{"compound": "Pb2(BF4)F3", "space_group": "Fdd2", "method": "DFT (PBE)", "net magnetization [μB per atom]": 0.00}
{"compound": "Ta6Ni2C3S6", "space_group": "R-3m", "method": "r²SCAN+rVV10", "net magnetization [μB per atom]": 0.00}
{"compound": "Cs2LiInF6", "space_group": "Fm-3m", "method": "PBE0", "net magnetization [μB per atom]": 0.00}
{"compound": "Nb4YC5", "space_group": "R-3m", "method": "DFT (r2SCAN)", "net magnetization [μB per atom]": 0.00}
{"compound": "D03 AlFe3", "method": "DFT (PBE)", "net magnetization [μB per atom]": 1.49, "expt.": "saturation moment per atom = 1.3 μB"}
{"compound": "Sn6Ir7Dy4", "space_group": "Im-3m", "method": "DFT (r2SCAN)", "remark": "4f moments left out", "net magnetization [μB per atom]": 0.00}
{"compound": "CsSH", "space_group": "Pnma", "method": "DFT (r2SCAN)", "net magnetization [μB per atom]": 0.00}
{"compound": "AlGdGeH", "space_group": "P3m1", "method": "DFT (r2SCAN)", "net magnetization [μB per atom]": 0.00}
{"compound": "SnRhZrLi", "space_group": "F-43m", "method": "DFT (r2SCAN)", "net magnetization [μB per atom]": 0.00}
{"compound": "LiFeCl3", "space_group": "Amm2", "method": "r²SCAN+U", "net magnetization [μB per atom]": 0.40}
{"compound": "Ta3Nb3Au2", "space_group": "R32", "method": "DFT (r2SCAN)", "remark": "the magnetic order is undecided", "net magnetization [μB per atom]": 0.17}
{"compound": "SrRb2F4", "space_group": "Cmce", "method": "DFT (r2SCAN)", "net magnetization [μB per atom]": 0.00}
{"compound": "CrNiAgF6", "space_group": "F-43m", "method": "r²SCAN+U", "net magnetization [μB per atom]": 0.56}
{"compound": "SnHgEu", "space_group": "P63mc", "method": "DFT (r2SCAN)", "net magnetization [μB per atom]": 2.34}
{"compound": "Fe3La2Ca3O12", "space_group": "P-1", "method": "DFT (r2SCAN)", "net magnetization [μB per atom]": 0.00}
{"compound": "Ti2ON2", "space_group": "Ibca", "method": "r²SCANh", "net magnetization [μB per atom]": 0.00}